First-principles data

r2SCAN+SOC predicts that a neutral interstitial H atom (H_i) in Hf2Ge (#189) (27-site supercell, μ_Ge at the Ge-rich limit) (remark: doubtful: it includes the strain energy of another functional's geometry) has a formation energy of -0.56 eV. SevenNet-l3i5 (machine-learned potential) gives a neutral Pt-site vacancy (V_Pt) (site 1 of 2) in Pt3RuY4 (#123) (vs. pure elements, 32 atoms/cell) a formation energy of 1.85 eV. r²SCAN gives a neutral H interstitial in Pb3CdSSe3 (P1) (32-atom cell, from the pure elements) a formation energy of 1.43 eV. PBEsol predicts that a neutral Ta-site vacancy (V_Ta) in TaZr3Si2 (#42) (vs. pure elements, 36 atoms/cell) has a formation energy of 3.86 eV. HSE06 predicts that a neutral Ga-site vacancy (V_Ga) in GaPtSr (#187) (vs. pure elements, 24 atoms/cell) (remark: doubtful: it includes the strain energy of another functional's geometry) has a formation energy of 1.36 eV. HSE06+D3(BJ) predicts that a neutral Se vacancy (site 1 of 5) in In7GaTe3Se5 (P3m1) (48-atom cell, from the pure elements) (remark: doubtful: it includes the strain energy of another functional's geometry) has a formation energy of 3.10 eV. optPBE-vdW gives a neutral Cs-site vacancy (V_Cs) in PbCs2F6 (#164) (vs. pure elements, 27 atoms/cell) (remark: doubtful: it includes the strain energy of another functional's geometry) a formation energy of 7.75 eV. PBEsol gives a neutral Zn-site vacancy (V_Zn) in AlZnCa6 (#12) (vs. pure elements, 32 atoms/cell) a formation energy of 0.90 eV. r²SCAN gives a neutral U-site vacancy (V_U) in SnIr2U2 (#127) (vs. pure elements, 30 atoms/cell) (remark: doubtful) a formation energy of 3.11 eV. r²SCAN gives neutral antisite Al on the In sublattice (Al_In) (site 1 of 3) in AlGa3In3Sb7 (#1) (vs. pure elements, 28 atoms/cell) a formation energy of -0.05 eV. SOGGA predicts that a neutral Yb-site vacancy (V_Yb) (next to 7 Au, 6 Sn and 1 Yb) in Sn2Au3Yb2 (#12) (vs. pure elements, 42 atoms/cell) (remark: doubtful: it includes the strain energy of another functional's geometry) has a formation energy of 3.51 eV. LDA gives a neutral O-site vacancy (V_O) in TeOSe (#11) (vs. pure elements, 24 atoms/cell) (remark: doubtful: it includes the strain energy of another functional's geometry) a formation energy of 2.51 eV. r²SCAN predicts that a neutral Sn-site vacancy (V_Sn) (5-fold site) in Sn7Pd4Sr3 (#2) (vs. pure elements, 28 atoms/cell) has a formation energy of 1.31 eV. r²SCAN predicts that neutral antisite Au on the Pd sublattice (Au_Pd) (4-fold site) in AuPd3La2As4 (#115) (vs. pure elements, 30 atoms/cell) has a formation energy of 0.81 eV. PBEsol predicts that a neutral Co-on-Pd antisite (next to 10 Co and 2 Pd) in Co5Pd3 (I4/mmm) (32-atom cell, Pd-rich) has a formation energy of -0.15 eV. PBEsol gives a neutral Ni-site vacancy (V_Ni) in CuNiYMg (#216) (vs. pure elements, 32 atoms/cell) a formation energy of 0.48 eV. HSE06 gives a neutral H interstitial in BaPt2As2 (I4/mmm) (25-atom cell, from the pure elements) (remark: doubtful: it includes the strain energy of another functional's geometry) a formation energy of -0.23 eV. r²SCAN gives neutral antisite Cu on the As sublattice (Cu_As) in Cu3K3As2 (#166) (vs. pure elements, 32 atoms/cell) a formation energy of 3.54 eV. MACE-MPA-0 (machine-learned potential) gives a neutral Si vacancy (site 3 of 3) in Y2Co4Si3P (P4mm) (40-atom cell, from the pure elements) a formation energy of 3.13 eV. BEEF-vdW gives a neutral Ir-site vacancy (V_Ir) in AlCuIrZr (#216) (vs. pure elements, 32 atoms/cell) (remark: doubtful: it includes the strain energy of another functional's geometry) a formation energy of 2.22 eV. r2SCAN+SOC gives a neutral Sn-site vacancy (V_Sn) in Sn2Sc6O (#225) (vs. pure elements, 36 atoms/cell) (remark: doubtful: it includes the strain energy of another functional's geometry) a formation energy of 3.94 eV. PET-OMAD-S (machine-learned potential) gives a neutral Sb-site vacancy (V_Sb) (site 2 of 3) in Ga6AsSb5 (#146) (vs. pure elements, 24 atoms/cell) a formation energy of 2.48 eV. r²SCAN gives a neutral Ir interstitial (Ir_i) in Ir3Sc5 (#2) (32-site supercell, μ_Sc at the Sc-rich limit) a formation energy of 1.77 eV. HSE06 predicts that a neutral H interstitial in ZrTa2Ir9 (P4/mmm) (24-atom cell, from the pure elements) (remark: doubtful: it includes the strain energy of another functional's geometry) has a formation energy of 0.16 eV.